Crystal & Space group & Case & Method & Electron affinity (EA) [eV] \\
\hline
Tl$_2$Cu$_2$Hf$_3$Se$_8$ (20$\bar{1}$) surface & C2/m & top layer Tl, then Se, from the bulk band edges & r2SCAN+rVV10 & 3.76 \\